Computed values

crystal; space group; functional; remark; result
Sc₂O₂Te; P3̄m1, trigonal; DFT-PBEsol; without LO-TO splitting; highest Γ-point phonon frequency 469 1/cm
AuGaSe₂; I4̄2d, tetragonal; vdW-DF3-opt2; -; formation energy per atom -0.27 eV/atom